DFT-PBEsol gives Sc5Al3 in P4/mmm a B_0 of 74 GPa.
DFT-HSE06 predicts that YLuO₃ in R3̄, no. 148 has a formation enthalpy of -3.67 eV atom⁻¹.
vdW-DF3-opt1 gives the (001) Ba₂Si surface in Pnma, no. 62 (film 5.0 angstroms in thickness) a calculated E_gap of 0.00 eV.
DFT-PBEsol gives the (010) Sc₃CoAg₂ surface in Cmmm, no. 65 (film 13.7 angstroms in thickness) a surface energy γ of 1.40 J m-2.
As measured, Pt (Fm-3m) has a work function of 5.5 eV (single crystal, (110) face). r2SCAN+SOC predicts that the (110) Pt surface in I4/mmm, no. 139 (film 21.3 angstroms in thickness) has a work function Φ of 5.62 eV.
TM predicts that a neutral vanadium self-interstitial in PtV₂Se₆ in C2/m, no. 12 (supercell size: 27 atoms, reference: pure elements) (remark: doubtful: it includes the strain energy of another functional's geometry) has an energy of formation of -0.80 eV.
HSE03 predicts that B₅P₂AsBi₂ in P1, no. 1 has a calculated E_gap of 1.13 eV.
r2SCAN+rVV10 predicts that a Cl atom occupying an O lattice site (next to 1 V) in FeVO₄ in Imma, no. 74 (site fraction 1/16) has a total spin moment per cell of 1 μB and a largest on-site spin moment of 3.983 μB.
PET-OMat-S (machine-learned potential) gives a neutral C self-interstitial in Y₆CSe₅ in C2/m, no. 12 (supercell size: 36 atoms, reference: pure elements) an energy of formation of -0.40 eV.
rev-vdW-DF2 predicts that a N atom occupying an O lattice site (site 4 of 8) in CdZnGeO₄ in Cm, no. 8 (12.5% N doping) has a calculated E_gap (HOMO-LUMO) of 0.000 eV.
DFT-r2SCAN predicts that a neutral Cu antisite on the Ni site (next to 4 Co and 8 Ni) in CoNi₆Cu in P4/mmm, no. 123 (32-atom host supercell) has a DOS near E_F (about ±0.4 eV) of 0.989 states/eV per atom, a DOS spin polarization near E_F of -70.04 %, a total spin moment per cell of 22.82 μB and a largest on-site spin moment of 2.090 μB.
optB88-vdW predicts that Ca2MnI6 in R-3 has a largest on-site spin moment of 4.585 μB.
DFT-r2SCAN predicts that the (101̄0) YPd₂Si surface in P6₃/mmc, no. 194 (film 7.3 angstroms in thickness) has a work function Φ of 3.63 eV.
DFT-HSE06 gives a Fe atom occupying a Pt lattice site (site 2 of 4) in Zr₂NbPt₉ in P4/mmm, no. 123 (site fraction 1/18) a substitutional energy of 2.52 eV.
MACE-MPA-0 (machine-learned potential) predicts that Ni₄AgAl₅ in P4/mmm, no. 123 has a lowest zone-centre optic mode frequency (negative when imaginary) of 46.69 cm⁻¹.
DFT-PBEsol gives the neutral H interstitial in Ba₃Sc₂WO₉ in P3̄m1, no. 164 (supercell size: 30 atoms, reference: pure elements) an energy of formation of 1.08 eV.
DFT-PBEsol predicts that the (101̄1) Ta₆NbCo₆ surface in R3̄m, no. 166 (film 4.2 angstroms in thickness) has a net spin moment of 0.13 Bohr magnetons per atom.
DFT-PBEsol predicts that RuNiSi in P3m1, no. 156 has a DOS near E_F (about ±0.4 eV) of 0.600 states/eV per atom.
WC predicts that NbO in Pm3̄m, no. 221 has a DOS near E_F (about ±0.4 eV) of 0.405 states/eV per atom.
DFT-r2SCAN gives a Zn atom occupying an Al lattice site (site 2 of 3) in InAl₃P₄ in Pm, no. 6 (site fraction 1/12) an a-axis length of 6.504 Å, a b-axis lattice constant of 3.910 Å, a lattice parameter c of 6.820 Å, an average nearest-neighbor distance at the 4-coordinate dopant site of 2.366 Å and a relative change in volume per atom of -0.273 %.
DFT-r2SCAN predicts that the (001) Mo₃Zn₂N surface in P4₁32, no. 213 (film 10.1 angstroms in thickness) has an average nearest-neighbor distance of 2.209 Å, a film thickness t from the outermost nuclear positions of 9.257 Å and a smallest interatomic separation of 1.962 Å.
DFT-r2SCAN predicts that Sn substituting for In in RhPdIn2 in P4/mmm (1 in 16) has an a-axis length of 3.155 Å, a lattice parameter c of 6.825 Å, an average nearest-neighbor distance at the 14-coordinate dopant site of 2.986 Å and a relative change in volume per atom of 0.167 %.
DFT-r2SCAN gives Y15ScSi16 in Fmm2 a DOS near E_F (about ±0.4 eV) of 0.492 states/eV per atom.
rMS-RPBEl gives V₆Au in R3̄, no. 148 a DOS near E_F (about ±0.2 eV) of 0.944 states/eV per atom.